First-principles data

intact C-O bond near the SiO2/4H-SiC interface on the (1-100) face, 0.4 Å into the amorphous SiO2 from interface 1, total charge 0, reaction: C-O + H2O → C-OH + H-O / HISS (remark: one path at one site in one model; may include a change elsewhere in the stack; the products have a lower arrangement; not checked against measurements) / energy of the reaction-path end point relative to the neutral site and H2O at infinite separation: 1.17 eV